First-principles data

Crystal & Symmetry & Theory & Plasma frequency [eV] & rms Fermi velocity ⟨v_F²⟩^(1/2) [×10⁵ m/s] & ρλ [×10⁻¹⁶ Ω m²] & Minimum plasma energy ħω_p [eV] & Maximum Drude plasma frequency [eV] & ρλ along the most favorable axis [×10⁻¹⁶ Ω m²] \\
\hline
AuSnBi2 & No. 129 & r²SCAN+rVV10 & 6.03 & 9.45 & 13.8 & 3.11 & 7.05 & 10.5 \\